Calculations on Sn on Sb's site in SbPO4 (P21/m) with r2SCAN+rVV10 with HSE06 band edges yield a zero-phonon line for electron capture in charge state 0 of 3.50 eV, a relaxation energy for electron capture in charge state 0 of 1.28 eV, an average phonon energy ⟨ħω⟩ for electron trapping at a defect of charge 0 of 71 meV, a lower bound on the Huang–Rhys factor S for electron capture in charge state 0 of 18.0, a classical electron capture barrier for charge state 0 of 0.96 eV and an emission peak energy for radiative electron capture in charge state 0 of 2.22 eV.